Q: What does HISS give for intact Si–Si bond close to the Si₄O₅N₂/Si(001) interface (0.1 Å into the amorphous Si4O5N2 from interface 2, total charge 0, reaction: among the atoms of Si-Si + H2O, a step that breaks Si-Si and O-H and forms Si-H, Si-O and Si-H) (remark: one path at one site in one model; not checked against measurements)?
A: The EIS − E(site⁰) − E(H₂O, gas) is 0.28 eV and the energy of the final state with respect to the neutral site plus free H₂O is 1.93 eV.

Q: What does r²SCAN+rVV10 give for a missing oxygen atom near the interface of o-Hf₀.₅Zr₀.₅O₂(100) on a-SiO₂ (5.0 Å into the amorphous SiO2 from interface 1, total charge 0, reaction: Si-Si + H2O → Si-OH + H-Si) (remark: one path at one site in one model; may include a change elsewhere in the stack; the start differs between HSE06 and r2SCAN; not checked against measurements)?
A: The EIS − E(site⁰) − E(H₂O, gas) is -0.57 eV.

Task: estimate the HISS result for a defect-free In–O bond near the amorphous Al₂O₃/bixbyite In₂O₃(001) heterointerface (0.6 Å into the bixbyite In2O3 from interface 2, total charge 0, reaction: In-O + H2O → In-OH + H-O) (remark: one path at one site in one model; the reactants have a lower arrangement; not checked against measurements).
Answer: EIS − E(site⁰) − E(H₂O, gas) 0.49 eV

Task: estimate the HSE06 result for a regular Si-O bond near the interface of SiO2 on Si0.75Ge0.25(001) strained to Si (0.6 Å into the Si0.75Ge0.25 from interface 1, total charge 0, reaction: Si-O + H2O → Si-OH + H-O) (remark: one path at one site in one model; not checked against measurements).
Answer: EIS − E(site⁰) − E(H₂O, gas) 0.21 eV and transition-state energy, ETS, with the bare neutral site and H₂O in the gas phase as the energy zero 1.79 eV

Q: What does r²SCAN+rVV10 give for a regular Si-O bond near the interface of SiO2 on Si(001) (0.7 Å into the amorphous SiO2 from interface 1, total charge 0, reaction: among the atoms of Si-O + H2O, a step that breaks O-H and forms Si-O and O-H) (remark: one path at one site in one model; the reactants have a lower arrangement; not checked against measurements)?
A: The EIS − E(site⁰) − E(H₂O, gas) is -0.05 eV.

Task: estimate the RPBE result for V_O near the interfaces of SiO₂ on polar-terminated GaN (6.1 Å into the amorphous SiO2 from interface 1, the Ga face, (0001), of GaN against SiO2, total charge 0, reaction: Si-Si + H2O → Si-OH + H-Si) (remark: one path at one site in one model; may include a change elsewhere in the stack; not checked against measurements).
Answer: EIS − E(site⁰) − E(H₂O, gas) 0.49 eV, transition-state energy, ETS, with the bare neutral site and H₂O in the gas phase as the energy zero 1.50 eV and energy of the final state with respect to the neutral site plus free H₂O -1.99 eV

Q: What does HISS give for regular zinc-oxygen bond near the interface of amorphous Al₂O₃ on amorphous InGa₃Zn₂O₈ (1.6 Å into the amorphous InGa3Zn2O8 from interface 1, total charge 0, reaction: Zn-O + H2O → Zn-OH + H-O) (remark: one path at one site in one model; the bonds that change differ from those named; not checked against measurements)?
A: The EIS − E(site⁰) − E(H₂O, gas) is -0.42 eV, the transition-state energy, ETS, with the bare neutral site and H₂O in the gas phase as the energy zero is 0.54 eV and the energy of the final state with respect to the neutral site plus free H₂O is -0.04 eV.

Task: estimate the r²SCAN+rVV10 result for regular hafnium-oxygen bond near the interface of amorphous HfO₂ on amorphous In₂O₃ (2.0 Å into the amorphous HfO2 from interface 1, total charge 0, reaction: Hf-O + H2O → Hf-OH + H-O) (remark: one path at one site in one model; the bonds that change differ from those named; may include a change elsewhere in the stack; not checked against measurements).
Answer: EIS − E(site⁰) − E(H₂O, gas) -0.36 eV, transition-state energy, ETS, with the bare neutral site and H₂O in the gas phase as the energy zero 0.93 eV and energy of the final state with respect to the neutral site plus free H₂O -0.43 eV

Q: What does r²SCAN give for regular hafnium-oxygen bond near the interface of amorphous HfO₂ on amorphous SiO₂ (2.1 Å into the amorphous HfO2 from interface 1, total charge 0, reaction: among the atoms of Hf-O + H2O, a step that breaks Hf-O, Hf-O, Hf-O and O-H and forms Hf-O, Hf-O, Hf-O, Hf-O, Hf-O and O-H) (remark: one path at one site in one model; not checked against measurements)?
A: The EIS − E(site⁰) − E(H₂O, gas) is -0.45 eV and the energy of the final state with respect to the neutral site plus free H₂O is 1.01 eV.

Q: What does r²SCAN+rVV10 give for a regular Si-O bond near the interface of HfO2/SiO2 on Si(001) (1.7 Å into the amorphous SiO2 from interface 1, the upper (001) face of Si against SiO2, total charge 0, reaction: among the atoms of Si-O + H2O, a step that breaks Hf-O and O-H and forms O-H and Si-O) (remark: one path at one site in one model; not checked against measurements)?
A: The EIS − E(site⁰) − E(H₂O, gas) is -1.84 eV and the energy of the final state with respect to the neutral site plus free H₂O is 0.54 eV.

Q: What does r²SCAN+rVV10 give for a regular Si-O bond near the interface of amorphous SiO2 on amorphous InGaZnO4 (model 2) (2.1 Å into the amorphous SiO2 from interface 1, total charge 0, reaction: Si-O + H2O → Si-OH + H-O) (remark: one path at one site in one model; may include a change elsewhere in the stack; not checked against measurements)?
A: The EIS − E(site⁰) − E(H₂O, gas) is -0.43 eV, the transition-state energy, ETS, with the bare neutral site and H₂O in the gas phase as the energy zero is 1.27 eV and the energy of the final state with respect to the neutral site plus free H₂O is 0.12 eV.